Simulation summary

crystal  system  functional  remark  result
rock-salt MgO with 2 Zr for Mg and 2 Mg vacancies in 16 formula units  lowest arrangement found, stress-free, space group C2/m, pseudocubic axes a ≤ b ≤ c, single domain at 0 K and fixed strain  PBEsol  the same calculation in r2SCAN+rVV10 missed its lab check; r2SCAN+rVV10 misses the rise in permittivity seen in real (Be,Mg)O films  orientationally averaged static dielectric constant 13.6; static dielectric tensor component ε_aa 11.3; static dielectric constant along b 14.7; static dielectric constant along c 14.7
the aqueous cleavage of the Si-H bond of SiH3-H by acid hydrolysis with H3O⁺  3 further explicit waters, etchant at 1 mol/L, direct path with no adduct  ωB97M-V/C-PCM//B3LYP-D4  this method missed its lab check; probably too high, as the hydronium must stay beside the bond  Gibbs free energy of activation ΔG‡ at 25 °C for the greatest climb from the reactants or any previously reached minimum 128.6 kJ/mol; common logarithm of the transition-state theory (TST) rate per bond per second in 1 molar etchant at 25 °C -9.7